Calculated properties

## added Ru atom in a-La2Hf2O7, Fermi level at mid-gap
PBEsol on r2SCAN geometries results
remark: not checked against measurements; a learned potential made the glass
charge state with the lowest formation energy: 0.00 e

## non-crystalline In-Ga oxide of metal composition In:Ga = 3:1, O atom (bonded to 4 In; 3.63 Å from the defect) at an O vacancy holding one H (charge +1; as H on metal; the missing O was bonded to 3 In and 1 Ga; nearest metals Ga at 2.0 Å, In at 2.1 Å, In at 2.2 Å, In at 2.4 Å and In at 3.6 Å)
DFT (r2SCAN) results
remark: such values missed their lab check; a learned potential made the glass
C_Q(¹⁷O): 2.67 MHz
asymmetry parameter of the nuclear quadrupole interaction: 0.79

## gaseous GeCp2, name: bis(cyclopentadienyl)germanium
G0W0@ωB97X-D3(BJ)//ωB97X-D3(BJ) results
remark: not checked against measurements
negative of the energy of occupied level 12 relative to vacuum, counted from the highest, degenerate levels grouped: 22.2 eV
negative of the energy of occupied level 13 relative to vacuum, counted from the highest, degenerate levels grouped: 26.7 eV

## cubic Al2Sc in Fd-3m, freestanding 0.69 nm thick membrane with (100) surface orientation, made, 7 atomic layers, both faces Al-terminated, 300 K, current along the less conductive in-plane <110> axis
DFT (r2SCAN) results
remark: not checked against measurements; the relaxation wasn't fully converged; magnetic here, unlike the bulk, perhaps spuriously; functionals differ widely on its moments
ballistic Landauer conductance per width: 3.30 G₀/nm
area-normalized ballistic conductance: 0.369 ×10¹⁵ S/m²
ballistic conductance per unit area relative to bulk: 0.678
electrical conductivity normalized to the bulk value for the same constant relaxation time: 0.524
ratio of majority-spin to total ballistic conductance: 49 %

## amorphous mixed oxide of indium, gallium and zinc in the atomic proportions 1:1:4, Zn atom (with a share of the trapped electrons; neighbours O at 1.87, 2.00 and 2.49 Å; nearest metal Zn at 2.48 Å; 1.58 Å from the defect) at an O vacancy with one H 3.8 Å away (charge -1; as H on metal; the missing O was bonded to 1 In, 1 Ga and 2 Zn; the metals nearest to the vacant site are Zn at 1.6 Å, In at 1.6 Å, Zn at 2.1 Å, Zn at 2.4 Å and Ga at 2.9 Å)
r2SCAN ΔSCF results
remark: not checked against measurements; a learned potential made the glass; it may ionize in a larger cell; metals trap two of the electrons, and in HSE06 such forms are almost never as stable as charge +1; without the cell's charged background, about 0.2 eV higher per unit of positive charge
XPS chemical shift ΔE_b of the Zn 2p level relative to its mean in the defect-free film: 0.07 eV

## zinc-blende GaAs in F-43m, Si on Ga's site next to a vacancy of As, charge +1, spin 1/2, about Cs symmetry, nucleus: As with 4 Ga at 2.44 to 2.50 Å, 6.13 Å from the atom with the most spin, mean of 2 alike
DD-PBE0 on HSE06 geometries results
remark: this charge is never the stable one; the isotropic part lacks core polarization
⁷⁵As isotropic hfcc: 63.0 MHz
b(⁷⁵As) (anisotropic hf term, A∥ = a + 2b): 10.6 MHz

## β-Si3N4(0001) terminated with 6.0 NH2/nm² and 6.0 NH/nm², etch step (*N)2SiF2 + HF(g) + HF(g) → (*N)SiF3 + *NH + HF(g) (HF breaking the Si-N back bond, with a second HF as the proton's relay; once the site has reacted with 1 HF; the site also has a dative bond to *NH2), 1.50 nm² cell
r2SCAN+rVV10 results
remark: this method missed its lab check on barriers; a barrierless path may exist; a higher saddle may lie on the way; a lower path may exist; the saddle covers only a later part of the step
intrinsic barrier from the adsorbed state: 1.17 eV
energy of the TS referenced to the separated reactants: -0.54 eV

## reaction Ni(tmeda)(CH3)Cl* + H* → Ni(tmeda)Cl* + CH4* on Al-terminated NiAl(100), tmeda: tetramethylethylenediamine
rev-vdW-DF2 results
TS Ni···C distance (bond cleavage): 3.13 angstrom
length of the forming C-H bond in the transition state: 1.46 angstrom
absolute value of the transition-state imaginary frequency, frozen slab: 1299 1/cm
net adsorbate charge at the transition state from Bader analysis: -2.50 e
change in forward activation energy on including zero-point energy: 0.00 eV

## amorphous Ga2O3 (a-Ga2O3), defect-free
r2SCAN with semicore states results
remark: such values missed their lab check; a learned potential made the glass
average magnitude of the ¹⁷O quadrupole coupling constant C_Q (mean of 8 melt-quenched structures): 5.15 MHz
mean absolute ¹⁷O quadrupolar coupling constant C_Q (minimum of 8 quenched samples): 5.00 MHz
highest per-sample mean magnitude of the ¹⁷O nuclear quadrupole coupling constant C_Q across 8 quenched samples: 5.29 MHz
1σ sample-to-sample spread in the mean absolute ¹⁷O quadrupolar coupling constant C_Q across 8 quenched samples: 0.09 MHz
mean size of the quadrupole coupling C_Q of ⁷¹Ga, mean over 8 quenched samples: 18.0 MHz
gallium-71 mean absolute C_Q (min of 8 quenched samples): 17.4 MHz

## GaN(10-10) (clean surface), N atom (bonded to 2 C and Ti, and to Ga of the surface; one of 2 alike) of intact adsorbed Ti(NMe2)4, coverage 1.01 per nm²
r2SCAN on r2SCAN+rVV10 geometries results
remark: partly dissociated, with a bond stretched by over 18%
Bader charge on N in the ground state: -1.27 e
QTAIM charge of N in the presence of the core hole, including the hole's charge: -1.20 e
gain in QTAIM electron population of the adsorbate due to the core hole (exaggerates the charge transfer): 0.26

## gas-phase protolysis SiH(N(CH3)2)3 + CH3SH → Si(N(CH3)2)3(SCH3) + H2
transition-state theory with Eckart tunneling on ωB97M-V//ωB97X-D3(BJ) results
remark: this method missed its lab check on rates
log10 rate constant (cm3 molecule-1 s-1, 100 °C, high-P limit): -40.2
log10 rate constant (cm3 molecule-1 s-1, 200 °C, high-P limit): -34.9
log10 rate constant (cm3 molecule-1 s-1, 300 °C, high-P limit): -31.4
log10 rate constant (cm3 molecule-1 s-1, 400 °C, high-P limit): -28.9

## an extra Rh atom in amorphous TiSi2O6, charge 0, mean over cells
DFT (r2SCAN) results
remark: a learned potential made the glass
Bader atomic charge of Rh at the TS of the hop: 0.35 e
total magnetic moment at the transition state of migration: 1 μB
nearest-neighbor distance of Rh at the transition state of migration: 2.03 angstrom
network deformation energy of the glass in the activated state of the diffusion hop: 1.09 eV

## hexagonal titanium in P6_3/mmc, Ni interstitial
RPBE on r2SCAN geometries results
remark: not checked against measurements
E_sol(Ni) vs. bulk Ni: 1.20 eV

## SiO2 film on the Si(110) substrate, interstitial O (charge 0; 0.7 Å into the Si from the interface; nearest its centre are O at 0.0 Å, Si at 1.6 Å and Si at 1.6 Å) in a stack
PBEsol on HSE06 geometries results
remark: atoms' shifts narrowly missed their lab check; one small model of the interface
defect-induced initial-state Si 2p CLS of a single atom at 3.3 Å from the centre of the defect: 0.00 eV
defect-induced initial-state O 1s CLS of a single atom at 3.4 Å from the centre of the defect: -0.06 eV
defect-induced initial-state Si 2p CLS of a single atom at 3.4 Å from the centre of the defect: -0.09 eV
defect-induced initial-state O 1s CLS of a single atom at 3.5 Å from the centre of the defect: 0.04 eV
defect-induced initial-state Si 2p CLS of a single atom at 3.6 Å from the centre of the defect: 0.03 eV
change in O 1s binding energy on introducing the defect (initial-state model, single atom, lower in value of 2 kinds of site 3.8 Å from the defect centre): -0.02 eV

## amorphous mixed oxide of indium, gallium and zinc in the atomic proportions 1:4:1, Ga atom (bonded to 4 O at 1.81 to 1.93 Å), defect-free, quenched sample 5
HSE06 on r2SCAN geometries results
remark: such values missed their lab check; a learned potential made the glass
⁷¹Ga quadrupole coupling constant (C_Q): -13.4 MHz

## non-crystalline Ga-Zn oxide of metal composition Ga:Zn = 2:1, O atom (bonded to 2 Ga and 1 Zn; 3.44 Å from the defect) at interstitial H (charge -1; as H on metal; nearest metals Ga at 1.5 Å, Zn at 2.2 Å, Ga at 2.7 Å, Ga at 3.2 Å and Zn at 3.7 Å)
LAK on r2SCAN geometries results
remark: such values missed their lab check; a learned potential made the glass; usually not the lowest form at this charge
C_Q(¹⁷O): 5.03 MHz

## fluorinated monoclinic ZrO2(-111), with 18.0 F per nm², ligand transfer F* + NbCl5 → Cl* + NbFCl4, which hands Cl to a top Zr atom (originally bonded to 5 F and 3 O), 1.33 nm² cell
HSE06-D3(BJ)//r2SCAN+rVV10 results
remark: r2SCAN+rVV10 missed its lab check on barriers; a higher saddle may lie on the way; the starting site has a lower form; the surface is metastable, as it has a lower form
intrinsic barrier from the adsorbed state: 0.49 eV
energy of the TS referenced to the separated reactants: -0.45 eV
reverse barrier from the adsorbed products: 0.04 eV

## A-lanthanum sesquioxide, complex of a substitutional F impurity at the O site and a substitutional Sr impurity at the La site, charge +1, spin 1/2, on the O site with 6 La at a mean 2.73 Å, about C1 symmetry, nucleus: La with 7 O at 2.29 to 2.82 Å, 2.82 Å from the atom with the most spin
r2SCAN on HSE06 geometries results
remark: a lower, rearranged state exists; the isotropic part lacks core polarization
isotropic HFCC for lanthanum-139: -20.9 MHz
anisotropic ¹³⁹La hyperfine coupling constant b (A∥ = a + 2b): 6.95 MHz

## non-crystalline Ga-Zn oxide of metal composition Ga:Zn = 1:1, O atom (bonded to 1 Ga and 3 Zn at 1.84 to 2.11 Å) (the lower in coupling of 2 such), defect-free, quenched sample 7
HSE06 on r2SCAN geometries results
remark: such values missed their lab check; a learned potential made the glass
C_Q(¹⁷O): -2.79 MHz

## aqueous [Ge(H3SiO4)2(OH)4]²⁻, octahedral, singlet, ligand bound by 2 O, protonated at O ×6; ligand, in any protonation state: silicate
ωB97M-V/SMD//B3LYP-D4 with no outer waters results
intrinsic atomic orbital partial charge on germanium: 1.65 e
average net charge per H3SiO4 ligand from IAO population analysis: -0.77 e
average IAO charge per hydroxide ligand: -0.53 e
maximum hydrogen IAO charge: 0.418 e

## α-AlF3(01-12) at its sixfold site, reaction Al(NH2)2* + F* → Al vacancy + AlF(NH2)2(g) at a top Al atom (originally bonded to 6 F), 1.92 nm² cell
HSE06-D3(BJ)//r2SCAN+rVV10 results
remark: not checked against measurements
energy required for desorption of the etch product: 6.21 eV

## iridium replacing one host atom in the outermost plane of the ruthenium (0001) surface
r2SCAN+rVV10 on rescaled rev-vdW-DF2 geometries results
remark: the same calculation in rev-vdW-DF2 missed its lab check on pure metals
energy to replace one ruthenium atom with iridium using the elemental solids as reservoirs: -0.36 eV
E_seg (vs. equivalent site 4.2 Å deep, negative when this site is preferred): -0.11 eV

## tetragonal ruthenia in P4_2/mnm, carbon trapped by the ruthenium vacancy, C next to 3 O
r2SCAN+rVV10 on rescaled r2SCAN geometries results
remark: not checked against measurements; run without spin, though r2SCAN would give the crystal moments
E_b of interstitial C to the vacancy (no ZPE, E_b > 0 for attraction): 4.37 eV
energy released when the vacancy captures an interstitial C atom (positive if exothermic, with r²SCAN zero-point correction): 4.36 eV

## Si–Sn bond oxidation in SiH3-SnH3 (SiGeSn model cluster) by aqueous HO2⁻, 3 further explicit waters, etchant at 1 mol/L, multistep oxidation
r2SCAN-D4/SMD//B3LYP-D4 results
remark: this method missed its lab check; no saddle was found, so a constrained structure stands in for it; in ωB97M-V/SMD it lies below a neighboring minimum, so is no barrier from that side
G(TS2) − G(separated reactants) for the Si–Sn bond-breaking step at 25 °C: 13.5 kJ/mol

## amorphous InGaZnO4 with 6.9 OH/nm², band of the rock of CH3 bonded to C (mixed with the rock of CH2 bonded to C and N; the higher in wavenumber of 2 such; one mode per cell) at the reacting site before the step O-H* + O-SiH2(NEt2)* → (O)2SiH2* + HNEt2 (earlier: SiH2(NEt2)2 binds at O-H and loses NEt2 as HNEt2), 1.2 nm² cell
DFT (PBEsol) results
remark: such values missed their lab check in r2SCAN+rVV10; one small patch, and a learned potential made the glass
vibrational frequency in the harmonic approximation: 1085 1/cm

## 4H-SiC(0001) with one OH on every top-layer Si atom, ordered monolayer of the silanetriol C11H24O3Si (O-H* + R-Si(OH)3 → O-Si(OH)2R* + H2O, R = undec-10-enyl)
optB88-vdW on rev-vdW-DF2 geometries results
remark: not checked against measurements; on the hexagonally stacked one of this polytype's two terraces; the silanes aren't cross-linked; a small difference, which magnifies errors
incremental reaction energy per added molecule (3.49 → 4.07 nm⁻², negative if exothermic): -1.8 eV
incremental reaction energy per added molecule (4.07 → 4.88 nm⁻², negative if exothermic): 1.6 eV

## the gas-phase protolysis Ta(CH3)2Cl2F + HF → Ta(CH3)Cl2F2 + CH4
r2SCAN-D4//ωB97X-D3(BJ) results
remark: the same calculation in ωB97M-V missed its lab check on activation energies
ΔH‡ (298 K, singlet path, vs. separated reactants): -4.8 kJ/mol

## amorphous Ga-Zn oxide (Ga:Zn = 1:5), O atom (bonded to 2 Ga and 1 Zn; 3.02 Å from the defect) at an O vacancy (charge 0; the missing O was bonded to 2 Ga and 1 Zn; nearest metals Ga at 1.6 Å, Ga at 1.8 Å, Zn at 2.5 Å, Zn at 3.0 Å and Zn at 3.4 Å)
HSE06 on r2SCAN geometries results
remark: such values missed their lab check; a learned potential made the glass; the sign means little, as η is near 1
C_Q(¹⁷O): 4.79 MHz

## amorphous Al2O3 with 7.2 OH groups/nm², Zr atom (bonded to 3 N and 5 C) of intact adsorbed ZrCp(NMe2)3, coverage 0.45 per nm²
r2SCAN+rVV10 results
remark: one small patch, and a learned potential made the glass; the surface is metastable, as it has a lower form; at best metastable, as a reacted form is lower; a bond of the surface opens
length of the shortest zirconium–nitrogen bond: 2.04 angstrom
max. Zr-N bond distance: 2.36 angstrom
length of the shortest zirconium–carbon bond: 2.51 angstrom
max. Zr-C bond distance: 2.54 angstrom
vertical position with respect to the top non-H surface atom prior to adsorption: 1.7 angstrom

## nitrogen vacancy near the interface between hexagonal BN and monolayer WSe2, 5.1 Å into the h-BN from interface 1, at a site bonded to 3 B
HISS results
remark: one site in one model; one charge is only metastable; includes a wider rearrangement of the stack; the same calculation in HSE06 missed its lab check
E_t − E_V (+1/0, ML WSe2): 1.98 eV

## bare Cu(111) surface, C atom (in C6H14N; bonded to H, N and 2 C; one of 2 alike) of the adsorbed product of the step SiH3(NiPr2) → SiH3* + NiPr2*, coverage 1.14 per nm²
r2SCAN ΔSCF on r2SCAN+rVV10 geometries results
remark: its lab check passed, but had no case like this; the product may have lower forms
C 1s binding energy (referenced to the Fermi level, calibrated to one measured line): 285.07 eV

## tetragonal Nb4N3 in I4/mmm, interstitial Cl diffusion, on the way Cl takes a site of N and pushes that atom out, in the fastest direction, along [001], under 1 bar of Cl2, as if the solution stayed dilute and no compound formed
r2SCAN+rVV10 + harmonic transition-state theory on rescaled r2SCAN geometries and vibrations results
remark: not checked against measurements; the small cell strains the saddle, raising its energy; a lower path may have been missed
base-10 logarithm of the permeability in atoms per meter per second at 100 °C: -70.8
base-10 logarithm of the permeability in atoms per meter per second at 400 °C: -31.3
base-10 logarithm of the permeability in atoms per meter per second at 800 °C: -13.0